Q: What does r2SCAN give for AlPON<sub>2</sub> (C2/c, No. 15)?
A: The theoretical density is 3.80 g/cm³, the energy relative to competing phases is -43 meV per atom and the cohesive energy (E<sub>coh</sub>) is 5.47 eV per atom.

Q: What does r²SCAN+rVV10 give for LaCuSiTe<sub>4</sub> (Ama2, No. 40)?
A: The theoretical density is 5.85 g/cm³, the energy relative to competing phases is 53 meV per atom and the cohesive energy (E<sub>coh</sub>) is 4.02 eV per atom.

Task: estimate the r2SCAN result for NaF (F-43m).
Answer: theoretical density 2.15 g/cm³ and cohesive energy (E<sub>coh</sub>) 3.79 eV per atom
In the lab, NaF (Fm-3m) shows a cohesive energy of 760 kJ/mol (atomization energy of the solid, per formula unit). In the lab, NaF (cubic, Fm-3m) shows a density of 2.79 g/cm³ (single crystal, 298 K).

Task: estimate the r2SCAN result for Sr3PtC2 (R3m).
Answer: theoretical density 5.34 g/cm³, cohesive energy (E<sub>coh</sub>) 4.59 eV per atom and total density of states (TDOS) at E<sub>F</sub> 0.139 per eV per atom

Q: What does r²SCAN+U+rVV10 give for Pb<sub>4</sub>Fe<sub>3</sub>ScO<sub>4</sub>(BO<sub>3</sub>)<sub>4</sub> (P2<sub>1</sub>/c, No. 14)?
A: The theoretical density is 6.28 g/cm³ and the energy relative to competing phases is 5 meV per atom.

Q: What does r²SCAN+U+rVV10 give for CuIr2O6 (C2/m)?
A: The theoretical density is 9.28 g/cm³ and the energy relative to competing phases is 124 meV per atom.

Task: estimate the r²SCAN+U result for Mo<sub>3</sub>O<sub>5</sub> (P-3c1, No. 165).
Answer: theoretical density 6.53 g/cm³ and energy relative to competing phases 48 meV per atom

Q: What does r2SCAN give for Mg4HfN4 (C2/m) (no spin)?
A: The theoretical density is 4.66 g/cm³ and the cohesive energy (E<sub>coh</sub>) is 4.75 eV per atom.